Calculated properties

[DFT-PBEsol] Cs2Hg3Sn2S8 in P-1, bismuth dopant on a mercury site (3-fold site), 1-in-6 replacement: energy of substitution = 0.96 eV